{"formula": "gas-phase dissociative electron attachment e⁻ + Ru(NH2)(hfac)(CO)2 → Ru(NH2)(CO)2⁻ + hfac", "case": "hfac: hexafluoroacetylacetonato", "xc": "PBE0-D3(BJ)//ωB97X-D3(BJ)", "remark": "not checked against measurements", "0 K thermochemical threshold energy [eV]": 1.62}
{"formula": "amorphous In-Ga oxide (In:Ga = 3:1)", "case": "O atom (of a hydroxyl; neighbours In at 2.25 Å (which has 6 O), In at 2.25 Å (6 O), In at 2.63 Å (6 O); H at 0.972 Å; 0.97 Å from the defect) at interstitial H (charge +1; as a hydroxyl; nearest metals Ga at 2.5 Å, In at 2.5 Å, In at 2.6 Å, In at 2.6 Å and In at 3.1 Å)", "xc": "LAK on r²SCAN geometries", "remark": "such values missed their lab check; a learned potential made the glass", "electric quadrupole coupling constant C_Q of the O-17 nucleus [MHz]": -6.14, "asymmetry ηQ of the quadrupole coupling tensor": 0.36}